Calculated properties

Cs$_2$NiTe$_2$ (space group Pbam), temperature: 600, bands: hse06, doping: 21 / r2SCAN's bands fitted to HSE06's (with spin-orbit coupling) / HSE06+SOC band gap of the bands used (negative for band overlap): 1.70 eV
delafossite CuCoO2 (space group R-3m), temperature: 600, bands: hse06, doping: 21 / r2SCAN's bands fitted to HSE06's (with spin-orbit coupling) / HSE06+SOC band gap of the bands used (negative for band overlap): 2.43 eV
PbBiSbTe (space group R3m), temperature: 300, bands: hse06, doping: 19 / r2SCAN's bands fitted to HSE06's (with spin-orbit coupling) / HSE06+SOC band gap of the bands used (negative for band overlap): -0.01 eV
InGa$_{12}$AlN$_{14}$ (space group Pmm2), temperature: 300, bands: hse06, doping: 19 / r2SCAN's bands fitted to HSE06's (with spin-orbit coupling) / HSE06+SOC band gap of the bands used (negative for band overlap): 2.54 eV